the reaction Rh(C2H4)2(acac)(g) + 23/4 O2(g) → Rh(s) + 2 C2H4(g) + 5 CO2(g) + 7/2 H2O(g) (acac: acetylacetonate) was studied in ωB97M-V with measured sublimation enthalpies (remark: this method missed its lab check), where its enthalpy of reaction at 298 K equals -25.13 eV. Within ωB97M-V/SMD//B3LYP-D4, the aqueous GeH(GeH3)2–H + F⁻ reaction (Ge–H scission, cluster model of germanium) (no further explicit waters, etchant at 1 mol/L, direct path with no adduct) (remark: this method missed its lab check; no saddle was found, so a constrained structure stands in for it; with so few waters the separated reactants lie too high, so the etchant seems too reactive) is found to have an electronic energy of the transition state relative to the separated reactants (Ge-F forms and Ge-H breaks) of 99.5 kJ/mol. Within scalar-relativistic ωB97M-V, the Cl + Rb system (two neutral atoms in free space) (lowest state found, E(AB) − E(A) − E(B)) (remark: not checked against measurements) is found to have an interatomic potential at 1.1 Å of 87.03 eV, an interatomic potential at 1.2 Å of 58.33 eV, an interatomic potential at 1.3 Å of 40.10 eV, an interatomic potential at 1.4 Å of 28.70 eV, an interatomic potential at 1.5 Å of 20.34 eV and an interatomic potential at 1.6 Å of 13.62 eV. Within r2SCAN-D4/SMD//B3LYP-D4, the cleavage of the Si–O bond by HF in water for the Si(OH)3-OSiF3 cluster model of SiO2 (associative attack at 1 molar etchant, with 3 more water molecules included explicitly) (remark: this method missed its lab check) is found to have a Gibbs free energy of association of the separated reactants into the reactant complex at 25 °C of 8.3 kJ/mol, a G_rel of the 1st TS (Si–F formation with 2-fold H transfer, 25 °C, separated reactants as reference) of 33.8 kJ/mol, a G(adduct intermediate) − G(separated reactants) at 25 °C of 12.4 kJ/mol, a ΔG(TS2, Si–O cleavage + H transfer) vs. separated reactants at 25 °C of 35.6 kJ/mol and a ΔG of the product complex vs. separated reactants (25 °C) of -2.1 kJ/mol. Within r2SCAN-D4/SMD//B3LYP-D4, the aqueous cleavage of the Al-O bond of Al(OH)2(H2O)-OAl(OH)2(H2O) (a cluster model of Al2O3) by OH⁻ (3 further explicit waters, etchant at 1 mol/L, hydrolysis) (remark: this method missed its lab check; the change with temperature is unreliable; the metal has fewer neighbors than in many solids, so may react far more easily than its film; the metal may hold too few waters; ωB97M-V's barriers on metals are below measured ones; forms with a further bridge, which can be much lower, were left out) is found to have a log10 k (Eyring, per bond, k in s⁻¹, 80 °C, 1 M etchant) of 8.7. Mg/W co-substituted wurtzite GaN with cation-site fractions of 37.5% Mg and 12.5% W (fully relaxed, single Ga24Mg18W6N48 SQS, single domain) was studied in HSE (remark: not checked against measurements), where its stiffness tensor element c11 equals 244 GPa, its stiffness tensor element c12 equals 104 GPa, its stiffness tensor element c13 equals 79 GPa, its stiffness tensor element c33 equals 177 GPa and its stiffness tensor element c44 equals 69 GPa. Within ωB97M-V//r2SCAN+rVV10, the reaction O-H* + InCl3 → O-InCl2* + HCl (first ligand exchange) on hydroxylated rutile-SnO2(110) carrying 4.7 terminal OH nm⁻² and 4.7 bridging OH nm⁻² (1.29 nm² supercell) (remark: not checked against measurements; other bonds change too; sensitive to the slab's thickness) is found to have an E_rxn (separated products vs. separated reactants) of -0.63 eV, a ΔE_rxn from the separated reactants to the adsorbed products, prior to desorption of -0.87 eV and a desorption energy of the gas-phase product of 0.25 eV. One HCl molecule in amorphous silicon oxycarbide with 9% C and no H (modelled as Si42C10O64) (at one cell's lowest site, centred 3.31 Å from the nearest atom of the undisturbed glass, closest contact H to O 2.15 Å) was studied in PBE0-D3(BJ) on r2SCAN+rVV10 geometries (remark: not checked against measurements; the glass is a bond-switching model; for the intact gas, which may also react with the glass), where its E(host + dissolved gas) − E(host) − E(free gas) equals -0.47 eV.